An O atom (bonded to 3 Ga and 1 Zn; 3.49 Å from the defect) at an O vacancy holding two H (charge +2; as one H on metal and a hydroxyl; the missing O was bonded to 3 Ga and 1 Zn; nearest metals Ga at 1.8 Å, Ga at 2.0 Å, Ga at 2.4 Å, Zn at 2.7 Å and Ga at 3.5 Å) in amorphous indium gallium zinc oxide with an atomic ratio of In:Ga:Zn = 1:4:1 was studied in r²SCAN (remark: such values missed their lab check; a learned potential made the glass), where its NQCC C_Q for ¹⁷O equals -3.34 MHz and its asymmetry ηQ of the quadrupole coupling tensor equals 0.14.
An O atom (bonded to 2 Ga and 1 Zn; 3.67 Å from the defect) at an O vacancy holding two H (charge +2; as one H on metal and a hydroxyl; the missing O was bonded to 2 Ga and 1 Zn; nearest metals Ga at 1.8 Å, Ga at 1.9 Å, Zn at 3.2 Å, Ga at 3.4 Å and Ga at 3.5 Å) in amorphous oxide of Ga and Zn in the atomic ratio 2:1 was studied in LAK on r2SCAN geometries (remark: such values missed their lab check; a learned potential made the glass), where its NQCC C_Q for ¹⁷O equals 4.85 MHz.
An O atom (bonded to 1 In and 2 Ga; to 2 In and 1 Ga without the defect; 1.58 Å from the defect) at an O vacancy (charge +2; the missing O was bonded to 1 In and 3 Ga; nearest metals Ga at 1.8 Å, Ga at 2.3 Å, In at 2.8 Å, Ga at 3.2 Å and Ga at 3.5 Å) in amorphous oxide of In and Ga in the atomic ratio 1:2 was studied in HSE06 on r2SCAN geometries (remark: such values missed their lab check; a learned potential made the glass), where its NQCC C_Q for ¹⁷O equals 6.67 MHz.
An O atom (bonded to 1 Ga and 3 Zn at 1.85 to 2.12 Å) in amorphous Ga-Zn oxide (Ga:Zn = 1:1) (defect-free, quenched sample 8) was studied in r²SCAN (remark: such values missed their lab check; a learned potential made the glass; the sign means little, as η is near 1), where its NQCC C_Q for ¹⁷O equals 2.55 MHz and its asymmetry ηQ of the quadrupole coupling tensor equals 0.97.
An O atom (bonded to 1 In, 1 Ga and 1 Zn; to 1 In, 1 Ga and 2 Zn without the defect; 3.37 Å from the defect) at interstitial H (charge -1; as a hydroxyl; nearest metals Zn at 2.5 Å, Zn at 2.6 Å, In at 2.8 Å, Ga at 2.9 Å and Zn at 3.1 Å) in low-density a-InGaZnO4 model with ρ = 5.24 g·cm⁻³ was studied in HSE06 on r2SCAN geometries (remark: such values missed their lab check; a learned potential made the glass; the structure isn't a minimum in HSE06; metals trap two of the electrons, and in HSE06 such forms are almost never as stable as charge +1), where its NQCC C_Q for ¹⁷O equals 4.65 MHz.
An O atom (bonded to 1 In and 2 Ga; 3.82 Å from the defect) at an O vacancy holding one H (charge +1; as H on metal; the missing O was bonded to 1 In and 2 Ga; nearest metals Ga at 1.6 Å, Ga at 2.0 Å, In at 2.5 Å, Ga at 3.3 Å and Ga at 3.6 Å) in amorphous oxide of In and Ga in the atomic ratio 1:5 was studied in r²SCAN (remark: such values missed their lab check; a learned potential made the glass), where its NQCC C_Q for ¹⁷O equals 4.85 MHz and its asymmetry ηQ of the quadrupole coupling tensor equals 0.49.
An O atom (bonded to 1 In and 2 Zn; 3.87 Å from the defect) at an O vacancy holding one H (charge +1; as H on metal; the missing O was bonded to 3 In; nearest metals In at 2.1 Å, In at 2.2 Å, In at 2.6 Å, Ga at 2.7 Å and Ga at 3.2 Å) in amorphous indium gallium zinc oxide with an atomic ratio of In:Ga:Zn = 2:1:3 was studied in HSE06 on r2SCAN geometries (remark: such values missed their lab check; a learned potential made the glass), where its NQCC C_Q for ¹⁷O equals 3.98 MHz.
An O atom (bonded to 3 Ga at 1.83 to 1.90 Å) in amorphous oxide of Ga and Zn in the atomic ratio 5:1 (non-defective cell, melt-quench realization 8) was studied in HSE06 on r2SCAN geometries (remark: such values missed their lab check; a learned potential made the glass), where its NQCC C_Q for ¹⁷O equals 4.55 MHz.